First-principles data

Within DFT-r2SCAN, a neutral zirconium-on-hafnium antisite defect in Hf$_2$ZrTiO$_8$ in C2/m, #12 (36-atom cell, from the pure elements) (remark: doubtful: it includes the strain energy of another functional's geometry) is found to have a ΔE$_f$ of 0.5 eV.